At the r2SCAN, with the LDA for the positron level, Sc5Pt6Cd [Immm] (vacancy: Pt1) shows a positron lifetime in the perfect crystal of 131 ps.